STe3Zn4 (space group R3m, #160) by HSEsol => computed bandgap energy 1.35 eV
Au3Sn (space group Pmmn, #59) by optB88-vdW => computed bandgap energy 0.00 eV
Cd6S3Se2Te (space group P31m, #157) by M06-2X => computed bandgap energy 3.82 eV
AuCa (space group Cmcm, #63) by LDA => computed bandgap energy 0.00 eV